Calculated properties

r²SCAN+SOC run on Zr8N3O2 (space group C2/m, No. 12), Sn-on-Zr substitution (SnZr) (next to 2 N and 2 O), 1 in every 16 substituted finished: electronic density of states near the Fermi level (within about 0.4 eV) = 0.436 states/eV per atom
r²SCAN+SOC run on SrMgPd2Ga (space group I-4m2), (100) surface, 6.3 Å film finished: γ_surf = 0.96 J/m2
PBEsol+DMFT run on VB (space group I41/amd, No. 141) finished: largest screened d-shell local moment in the paramagnetic phase = 0.098 μ_B, max. d-shell μ_inst = 1.765 μ_B, mass enhancement m*/m = 1.179
MS-PBEl run on YAgSe2 (space group P-3m1, No. 164), (11-20) surface, film 12.1 angstroms in thickness finished: electron affinity = 3.54 eV
r²SCAN+D3(BJ) run on SbP (space group R3m, No. 160), 2D slab, 1-layer slab (remark: doubtful) finished: electron affinity = 3.42 eV
r²SCAN run on Zr3NbCo8 (space group R3m, No. 160), Ta-on-Zr substitution (TaZr) (next to 12 Co, 1 Nb and 3 Zr), 11.1% Ta-doped finished: electronic density of states near the Fermi level (within about 0.4 eV) = 1.246 states/eV per atom
PBEsol run on Co3IrSb4P4 (space group P1) finished: IrSbP–CoSbP mixing energy (P21/c endmembers as reference) = 16.05 meV atom⁻¹
PBEsol+SOC run on MnFeAs (space group F-43m, No. 216), (110) surface, film 5.7 angstroms in thickness (remark: doubtful) finished: electronic density of states near the Fermi level (within about 0.2 eV) = 0.903 states/eV per atom, maximum site-projected spin moment = 2.857 μ_B, magnitude of the largest atomic orbital magnetic moment = 0.044 μ_B
HSE06 run on HfVMnSi2 (space group C2/m) (remark: doubtful) finished: formation energy from the elements = -0.37 eV atom⁻¹
r²SCAN+SOC run on La3Al2Ga2 (space group Immm, No. 71) finished: electronic density of states near the Fermi level (within about 0.4 eV) = 0.787 states/eV per atom, La3Ga4–La3Al4 mixing energy (Immm endmembers as reference) = 0.938 meV atom⁻¹
PBEsol run on CoCu3Sn6 (space group P21/c, No. 14) finished: bulk modulus B0 = 82 GPa
SG4 run on MoIr8 (space group I4/mmm), (100) surface, 8.1 Å film (remark: doubtful: it includes the strain energy of another functional's geometry) finished: γ_surf = 3.51 J/m2
HISS run on double perovskite Sc2MnNiO6, (010) surface, film 5.3 angstroms in thickness (remark: not the ground state) finished: magnetization M = 0.50 μB/atom
MACE-MPA-0 (machine-learned potential) run on VRuRhZn (space group F-43m, No. 216), (110) surface, film 8.4 angstroms in thickness finished: γ_surf = 1.95 J/m2
r²SCAN run on V5B2P (space group I4/mcm), neutral H interstitial, 32-atom cell finished: electronic density of states near the Fermi level (within about 0.4 eV) = 0.354 states/eV per atom
PBEsol run on PdAu2Zn2 (space group R-3m), neutral Au vacancy, 35-atom cell, from the pure elements finished: E_form = 0.68 eV
LDA run on InGa6As7 (space group R3m, No. 160), neutral Ga vacancy (VGa) (site 1 of 6), 42-atom host supercell (remark: doubtful: the moment doesn't fit the electron count, so bands are partly filled on this k-mesh) finished: net magnetic moment of the simulation cell (spin only) = 0.617 μ_B, maximum site-projected spin moment = 0.083 μ_B
TM run on Hf4IrPd (space group P4/mcc, No. 124), Au-on-Pd substitution (AuPd), 1 in every 4 substituted (remark: doubtful: it includes the strain energy of another functional's geometry) finished: substitutional energy = 0.32 eV
MS-PBEl run on In5AlAs6 (space group P31m, No. 157), neutral As vacancy (VAs) (site 3 of 3), 36-atom host supercell (remark: doubtful) finished: net magnetic moment of the simulation cell (spin only) = 0.248 μ_B, maximum site-projected spin moment = 0.021 μ_B
OFR2 run on SnSi5 (space group Cmc21, No. 36) finished: electronic density of states near the Fermi level (within about 0.4 eV) = 0.058 states/eV per atom
BLYP run on Ni2SiO4 spinel, Fe-on-Ni substitution (FeNi), 1 in every 8 substituted (remark: doubtful: it includes the strain energy of another functional's geometry) finished: substitutional energy = -0.67 eV
HSE06 run on TaMoSe4, neutral Ta-on-Mo antisite in a sheet, 36-atom cell finished: workfunction = 5.69 eV
rev-vdW-DF2 run on PtPd3Te4Se4 (space group Cm, No. 8) finished: electronic density of states near the Fermi level (within about 0.4 eV) = 0.444 states/eV per atom, PtPd3Te8–PtPd3Se8 mixing energy (C2/m endmembers as reference) = 2.747 meV atom⁻¹
r²SCAN run on Rb2AsSnH (space group P21/m) finished: volume = 31.8 Å^3/atom